Computed values

At the SevenNet-0 (machine-learned potential) level, FePtAuNi [#47] (remark: not the ground state) shows a volume of 14.2 A^3/atom.
According to PET-OMat-S+D3(BJ) (machine-learned potential), K2AgVTe4 [#70] has a volume of 32.4 A^3/atom.
According to GFN1-xTB (tight binding), In2Al3P4As [#160] has a volume of 23.4 A^3/atom.
At the AM05 level, Fe3Co2Ni [#123] (-1.2% biaxial strain in the (001) plane) shows a volume of 10.9 A^3/atom.